Calculations on a surface O atom (bonded to Si, and to S of the adsorbate; 1.2 Å below the adsorbate-free surface's top heavy atom) beside adsorbed atomic S on α-cristobalite SiO2(101) with 4.9 single silanols per nm² (coverage 0.61 per nm²) with HSE06 ΔSCF on r2SCAN+rVV10 geometries (remark: its lab check passed, but had no case like this; at best metastable, as a reacted form is lower; a bond of the surface opens) yield a core-level O 1s binding energy (from the vacuum level of the adsorbate-free surface, calibrated to one measured line) of 538.06 eV and a core-level O 1s binding-energy shift (relative to the substrate's own line) of 0.11 eV. Calculations on an O atom (bonded to H and O, and to Cu of the surface) of intact adsorbed H2O2 on bare Cu(111) (coverage 1.14 per nm²) with r2SCAN ΔSCF on r2SCAN+rVV10 geometries (remark: at best metastable, as a reacted form is lower) yield a core-level O 1s binding energy (from the Fermi level, calibrated to one measured line) of 533.07 eV. With PBEsol ΔSCF on r2SCAN geometries, we obtain for an O atom (bonded to 1 Ti at 1.90 Å and 2 Hf at 1.98 to 2.38 Å; 3.0 Å from the defect's centre; 2.3 Å into the amorphous HfO2 from the electrode's outer plane) at interstitial Cl (2.3 Å into the amorphous HfO2 from the electrode's outer plane) in a stack of amorphous HfO2 between TiN(001) electrodes with 5.2 more O per nm² (remark: atoms' shifts narrowly missed their lab check; one small model of the interface; the stack has a lower, rebuilt form; includes a wider rearrangement of the stack; the oxide's binding energies are probably too high) a core-level O 1s binding energy (from the Fermi level, calibrated to one measured line) of 529.83 eV. Calculations on an O atom (bonded to 2 Si at 1.66 to 1.68 Å and 1 Ti at 2.41 Å; 2.3 Å into the amorphous SiO2 from the electrode's outer plane) in a stack of a-HfO₂ and a-SiO₂ between two TiN(001) electrodes (+1.7 O/nm²) with LAK ΔSCF on r2SCAN geometries (remark: atoms' shifts narrowly missed their lab check; one small model of the interface; the oxide's binding energies are probably too high) yield a core-level O 1s binding energy (from the Fermi level, calibrated to one measured line) of 533.19 eV. Calculations on a surface O atom (bonded to 4 Zn; 1.7 Å below the adsorbate-free surface's top heavy atom) beside reacted HCOOH (split into CHO2 (on Zn) and H (on O)) on fluorinated wurtzite ZnO(10-10), with 11.9 F per nm² (adsorbate coverage of 0.75 per nm²) with PBEsol ΔSCF on r2SCAN+rVV10 geometries (remark: its lab check passed, but had no case like this; the surface is metastable, as it has a lower form; other products may be lower) yield a core-level O 1s binding energy (from the vacuum level of the adsorbate-free surface, calibrated to one measured line) of 537.22 eV and a core-level O 1s binding-energy shift (relative to the substrate's own line) of 0.03 eV. With HSE06 ΔSCF on r2SCAN+rVV10 geometries, we obtain for an O atom (in C4H10O3P; bonded to P, and to Zr of the surface) of reacted BuPO3H2 (split into C4H10O3P (on Zr) and H (on O)) on hydroxylated m-ZrO₂(-111) slab with 4.5 bridge-bonded OH per nm² of surface (adsorbate coverage of 0.75 per nm²) (remark: its lab check passed, but had no case like this; other products may be lower) a core-level O 1s binding energy (from the vacuum level of the adsorbate-free surface, calibrated to one measured line) of 535.97 eV and a core-level O 1s binding-energy shift (relative to the substrate's own line) of 1.34 eV. Calculations on an O atom (bonded to C and Al; one of 3 alike) of gaseous triisopropoxoaluminium (Al(OiPr)3) (free gas-phase molecule) with r2SCAN ΔSCF on r2SCAN+rVV10 geometries (remark: its lab check passed, but lacked some of these elements) yield a core-level O 1s binding energy (from the vacuum level, calibrated to one measured line) of 536.93 eV, a core-level O 1s binding-energy shift (relative to O bonded to 2 H in gaseous H2O) of -2.97 eV, an initial-state part of the O 1s shift (relative to O bonded to 2 H in gaseous H2O) of -0.86 eV and a final-state (screening) part of the O 1s shift (relative to O bonded to 2 H in gaseous H2O) of -2.11 eV. Calculations on a surface O atom (bonded to 3 Al, and to C of the adsorbate; level with the adsorbate-free surface's top heavy atom) beside intact adsorbed CO2 on Al₂O₃(0001) (α phase, clean surface) (adsorbate coverage of 0.73 per nm²) with HSE06 ΔSCF on r2SCAN+rVV10 geometries yield a core-level O 1s binding energy (from the vacuum level of the adsorbate-free surface, calibrated to one measured line) of 538.41 eV and a core-level O 1s binding-energy shift (relative to the substrate's own line) of 3.18 eV. With HSE06 ΔSCF on r2SCAN+rVV10 geometries, we obtain for an O atom (bonded to C, and to Si of the surface) of intact adsorbed CO2 on bare Si(100) in the p(2×2) buckled-dimer reconstruction (adsorbate coverage of 0.85 per nm²) a core-level O 1s binding energy (from the vacuum level of the adsorbate-free surface, calibrated to one measured line) of 536.43 eV. With r2SCAN ΔSCF on r2SCAN+rVV10 geometries, we obtain for an O atom (in C5H7O2; bonded to C, and to 2 Hf of the surface) of reacted acetylacetone (enol) (split into C5H7O2 (on Hf) and H (on O)) on clean m-HfO₂(001) (adsorbate coverage of 0.95 per nm²) (remark: its lab check passed, but had no case like this; the surface is metastable, as it has a lower form; other products may be lower) a core-level O 1s binding energy (from the vacuum level of the adsorbate-free surface, calibrated to one measured line) of 538.25 eV, a core-level O 1s binding-energy shift (relative to the substrate's own line) of 2.20 eV, an initial-state part of the O 1s shift (relative to the substrate's own line) of 1.58 eV and a final-state (screening) part of the O 1s shift (relative to the substrate's own line) of 0.62 eV. Calculations on a surface O atom (bonded to 2 Zn, and to Hf of the adsorbate; 0.2 Å below the adsorbate-free surface's top heavy atom) beside the adsorbed product of the step O-H* + O-HfCl3* → (O)2HfCl2* + HCl (earlier: HfCl4 binds at O-H and loses Cl as HCl) on a-InGaZnO₄ (6.9 OH/nm²) (adsorbate coverage of 0.86 per nm²) with r2SCAN ΔSCF on r2SCAN+rVV10 geometries (remark: its lab check passed, but had no case like this; one small patch, and a learned potential made the glass; the surface is metastable, as it has a lower form; the product may have lower forms) yield a core-level O 1s binding energy (from the vacuum level of the adsorbate-free surface, calibrated to one measured line) of 535.14 eV, a core-level O 1s binding-energy shift (relative to the substrate's own line) of 0.60 eV, an initial-state part of the O 1s shift (relative to the substrate's own line) of 0.21 eV and a final-state (screening) part of the O 1s shift (relative to the substrate's own line) of 0.39 eV. Calculations on a surface O atom (bonded to 4 Mg, and to Si of the adsorbate; 0.5 Å above the adsorbate-free surface's top heavy atom) beside the adsorbed product of the step SiMe3(NMe2) → SiMe3* + NMe2* on bare MgO(100) (coverage 0.71 per nm²) with HSE06 ΔSCF on r2SCAN+rVV10 geometries (remark: its lab check passed, but had no case like this; the product may have lower forms) yield a core-level O 1s binding energy (from the vacuum level of the adsorbate-free surface, calibrated to one measured line) of 535.43 eV and a core-level O 1s binding-energy shift (relative to the substrate's own line) of 1.74 eV. Calculations on an O atom (bonded to Mo, and to Ir of the surface) of intact adsorbed MoO2Cl2 on adsorbate-free Ir(111) (adsorbate coverage of 0.98 per nm²) with r2SCAN ΔSCF on r2SCAN+rVV10 geometries (remark: its lab check passed, but had no case like this; partly dissociated, with a bond stretched by over 18%; at best metastable, as a reacted form is lower) yield a core-level O 1s binding energy (from the Fermi level, calibrated to one measured line) of 529.64 eV. With r2SCAN ΔSCF on r2SCAN+rVV10 geometries, we obtain for an O atom (bonded to H and C) of gaseous ethanol (EtOH) (isolated molecule) a core-level O 1s binding energy (from the vacuum level, calibrated to one measured line) of 538.76 eV, a core-level O 1s binding-energy shift (relative to O bonded to 2 H in gaseous H2O) of -1.13 eV, an initial-state part of the O 1s shift (relative to O bonded to 2 H in gaseous H2O) of -0.18 eV and a final-state (screening) part of the O 1s shift (relative to O bonded to 2 H in gaseous H2O) of -0.95 eV. Calculations on an O atom (bonded to B and C; one of 3 alike) of gaseous triethoxyborane (B(OEt)3) (isolated molecule) with r2SCAN ΔSCF on r2SCAN+rVV10 geometries yield a core-level O 1s binding energy (from the vacuum level, calibrated to one measured line) of 537.93 eV, a core-level O 1s binding-energy shift (relative to O bonded to 2 H in gaseous H2O) of -1.97 eV, an initial-state part of the O 1s shift (relative to O bonded to 2 H in gaseous H2O) of -0.21 eV and a final-state (screening) part of the O 1s shift (relative to O bonded to 2 H in gaseous H2O) of -1.76 eV. With PBEsol ΔSCF on r2SCAN+rVV10 geometries, we obtain for an O atom (bonded to C and Zr; one of 4 alike) of gaseous tetrakis(tert-butoxo)zirconium (Zr(OtBu)4) (free gas-phase molecule) (remark: its lab check passed, but lacked some of these elements) a core-level O 1s binding energy (from the vacuum level, calibrated to one measured line) of 536.22 eV and a core-level O 1s binding-energy shift (relative to O bonded to 2 H in gaseous H2O) of -3.68 eV. With RPBE ΔSCF on r2SCAN+rVV10 geometries, we obtain for a surface O atom (bonded to 3 Ti, and to Si of the adsorbate; 0.1 Å above the adsorbate-free surface's top heavy atom) beside the adsorbed product of the step O-H* + SiMe3(NMe2) → O-SiMe3* + HNMe2 on (111) face of TiN with a full O adlayer, one-third H-capped, occupying the positions of the missing next N layer (adsorbate coverage of 1.08 per nm²) (remark: its lab check passed, but had no case like this; an idealized termination; the product may have lower forms) a core-level O 1s binding energy (from the Fermi level, calibrated to one measured line) of 531.45 eV. Calculations on an O atom (bonded to 1 Al at 1.88 Å and 3 Mo at 2.06 to 2.17 Å; 1.2 Å outside the electrode's outer plane) in a stack of amorphous Al₂O₃ sandwiched between Mo(110) electrodes with 6.2 additional O atoms/nm² with r2SCAN ΔSCF (remark: atoms' shifts narrowly missed their lab check; one small model of the interface; the stack has a lower, rebuilt form; the oxide's binding energies are probably too high) yield a core-level O 1s binding energy (from the Fermi level, calibrated to one measured line) of 530.91 eV. Calculations on an O atom (bonded to N, and to Si of the surface) of intact adsorbed NO on clean NiSi(010) slab (Miller indices referred to the Pnma cell with b shortest) (adsorbate coverage of 0.89 per nm²) with RPBE ΔSCF on r2SCAN+rVV10 geometries (remark: its lab check passed, but had no case like this; the thin slab distorts; the surface is metastable, as it has a lower form; at best metastable, as a reacted form is lower) yield a core-level O 1s binding energy (from the Fermi level, calibrated to one measured line) of 531.08 eV. With HSE06 ΔSCF on HSE06+D3(BJ) geometries, we obtain for the mean line of the regular O atoms inside the amorphous Al2O3 in a stack of a-Al₂O₃/SnO(001) (remark: one small model of the interface; includes this model's interface dipole) a core-level O 1s binding energy (from the valence band maximum of SnO, calibrated to one measured line) of 531.65 eV. With PBEsol ΔSCF on r2SCAN+rVV10 geometries, we obtain for a surface O atom (bonded to 2 Mo, and to Hf of the adsorbate; 0.5 Å above the adsorbate-free surface's top heavy atom) beside the adsorbed product of the step HfCl4 → HfCl3* + Cl* on Mo(110), with half a layer of O in threefold hollows (2×1) (coverage 0.89 per nm²) (remark: its lab check passed, but had no case like this; the product may have lower forms) a core-level O 1s binding energy (from the Fermi level, calibrated to one measured line) of 530.64 eV. Calculations on an O atom (bonded to H and C; donating an H bond to O) of gaseous 2,2,6,6-tetramethyl-3,5-heptanedione (enol) (Hthd) (free gas-phase molecule) with RPBE ΔSCF on r2SCAN+rVV10 geometries yield a core-level O 1s binding energy (from the vacuum level, calibrated to one measured line) of 538.17 eV and a core-level O 1s binding-energy shift (relative to O bonded to 2 H in gaseous H2O) of -1.73 eV. With r2SCAN ΔSCF on r2SCAN+rVV10 geometries, we obtain for an O atom (bonded to C, and to Ru of the surface; one of 4 alike) of intact adsorbed Cr(CO)6 on clean RuAl(110) slab (adsorbate coverage of 1.00 per nm²) (remark: its lab check passed, but had no case like this; at best metastable, as a reacted form is lower) a core-level O 1s binding energy (from the Fermi level, calibrated to one measured line) of 530.84 eV. Calculations on an O atom (in C5H9O2; bonded to H and C; donating an H bond to O) of reacted acetylacetone (enol) (turned into C5H9O2 (with H from the slab, on Si)) on (100)-oriented Si₀.₅Ge₀.₅ in the 2×1 dimer reconstruction with one chemisorbed H at every dimer atom (adsorbate coverage of 0.82 per nm²) with PBEsol ΔSCF on r2SCAN+rVV10 geometries (remark: one random arrangement of the alloy; other products may be lower) yield a core-level O 1s binding energy (from the vacuum level of the adsorbate-free surface, calibrated to one measured line) of 537.35 eV.